Simulation summary

Compound, Case, Method, Remark, Result
amorphous InGaZnO_x (In/Ga/Zn molar ratio 1/4/1), "Ga atom (bonded to 5 O; 3.75 Å from the defect) at an O vacancy (charge 0; the missing O was bonded to 2 Ga and 1 Zn; nearest metals Zn at 1.3 Å, Ga at 1.5 Å, Ga at 2.9 Å, Ga at 3.2 Å and Ga at 3.3 Å)", LAK on r²SCAN geometries, such values missed their lab check; a learned potential made the glass, ⁷¹Ga C_Q 11.1 MHz
a-InGaO (In:Ga = 1:2), "Ga atom (bonded to 4 O and 1 H; to 4 O without the defect; 1.89 Å from the defect) at interstitial H (charge -1; as H on metal; nearest metals Ga at 1.5 Å, Ga at 1.9 Å, Ga at 2.8 Å, In at 3.0 Å and Ga at 3.1 Å)", LAK on r²SCAN geometries, such values missed their lab check; a learned potential made the glass; usually not the lowest form at this charge, ⁷¹Ga C_Q 19.1 MHz
amorphous In-Ga oxide (In:Ga = 1:5), "Ga atom (bonded to 4 O; 2.55 Å from the defect) at interstitial H (charge +1; as a hydroxyl; nearest metals Ga at 2.3 Å, Ga at 2.5 Å, Ga at 2.6 Å, Ga at 2.7 Å and Ga at 2.9 Å)", HSE06 on r²SCAN geometries, such values missed their lab check; a learned potential made the glass, ⁷¹Ga C_Q 8.5 MHz
Ga2O3 in the amorphous phase, "Ga atom (neighbours O at 1.85, 1.85 and 1.89 Å; H at 1.57 Å; nearest metal Ga at 2.97 Å; 1.57 Å from the defect) at interstitial H (charge -1; as H on metal; nearest metals Ga at 1.6 Å, Ga at 1.8 Å, Ga at 2.8 Å, Ga at 2.8 Å and Ga at 3.0 Å)", LAK on r²SCAN geometries, "such values missed their lab check; a learned potential made the glass; usually not the lowest form at this charge; includes a lasting rearrangement of the glass; the sign means little, as η is near 1", ⁷¹Ga C_Q 9.5 MHz; electric field gradient asymmetry parameter 0.96